Crystal; Functional; Remark; Result
AuCu/GaN(10-10) Schottky junction; r2SCAN with HSE06 band edges; this method failed its lab check; "electron barrier 1.49 eV; hole barrier 1.66 eV"
KCl(110) (rock salt type)–Cu(001) interface; r2SCAN+rVV10 with HSE06 band edges; -; electron barrier 2.41 eV
Ti₅Si₃/Si(111) Schottky junction, with Pt segregated at the interface; r2SCAN with HSE06 band edges; this method failed its lab check; "electron barrier 0.41 eV; hole barrier 0.71 eV"
TaIr/AlGaN₂(000-1) Schottky junction; r2SCAN with HSE06 band edges; this method failed its lab check; "electron barrier 1.62 eV; hole barrier 2.56 eV"
Co(0001) on HfO2(−111) (baddeleyite structure); r2SCAN+rVV10 with HSE06 band edges; -; electron barrier 2.06 eV
NiB/GaP(110) Schottky junction; r2SCAN with HSE06 band edges; this method failed its lab check; "electron barrier 1.27 eV; hole barrier 0.97 eV"
LaGa₂/GaAs(100) Schottky junction; r2SCAN with HSE06 band edges; this method failed its lab check; "electron barrier 0.36 eV; hole barrier 0.87 eV"
HfSi₂/H-terminated diamond(100) Schottky junction; r2SCAN with HSE06 band edges; this method failed its lab check; "electron barrier 4.97 eV; hole barrier 0.32 eV"